Calculated properties

Compound, Symmetry, System, Theory, Result
HfWCo₂Si₂, No. 115, temperature: 300, r2SCAN meta-GGA, lattice thermal conductivity along c at 300 K by the Boltzmann equation in r2SCAN 20.27 W/(m K)
Li₃Nb₃MoRu₄Ge₄, No. 160, temperature: 300, r2SCAN meta-GGA, lattice thermal conductivity along c at 300 K by the Boltzmann equation in r2SCAN 14.63 W/(m K); rise in the lattice thermal conductivity in r2SCAN at 300 K with one isotope of each element 10.6 %
GaSiS, R-3m, temperature: 300, r2SCAN+D4, lattice thermal conductivity along c at 300 K by the Boltzmann equation in r2SCAN 2.90 W/(m K)
cerium(IV) orthosilicate (CeSiO₄), No. 141, temperature: 300, r2SCAN meta-GGA, lattice thermal conductivity along c at 300 K by the Boltzmann equation in r2SCAN 12.97 W/(m K)